DFT results

The recoil ejection of H from the surface of slab of Si0.5Ge0.5(100)-(2×1) with each dimer atom capped by a single H and HCl subsequently added at an areal density of 0.8 nm⁻² (kick along the outward normal to the H atom, which has 1 H-Ge bond to the surface and lies 0.41 Å below the highest atom, 1.22 nm² cell at 0 K) was studied in r2SCAN molecular dynamics (remark: not checked against measurements), where its critical recoil energy equals 3.24 eV and its Eth(recoil)/E_removal(frozen atoms) equals 1.02.

The recoil ejection of N from the surface of initially bare Cu(111), then modified (added N: 13.7 per nm²) (kick along the outward normal to the N atom, which has 4 N-Cu bonds to the surface and is outermost, 0.66 nm² cell at 0 K) was studied in r2SCAN molecular dynamics (remark: this method missed its lab check on differences between elements' cohesive energies; may be off, as the trajectory didn't conserve energy well), where its critical recoil energy equals 6.11 eV and its Eth(recoil)/E_removal(frozen atoms) equals 1.08.

The recoil ejection of H2O from the surface of hydroxylated monoclinic HfO2(-111), with 2.3 terminal OH and 2.3 bridging OH per nm², then modified (added HF: 6.1 per nm²) (kick along the outward normal to the group H2O as a whole, which has no covalent bonds to the surface and whose O is outermost, 1.31 nm² cell at 0 K) was studied in r2SCAN molecular dynamics (remark: not checked against measurements; may be off, as the trajectory didn't conserve energy well; the threshold for a recoil of one of its atoms alone could be quite different), where its critical recoil energy equals 0.861 eV and its Eth(recoil)/E_removal(frozen atoms) equals 0.94.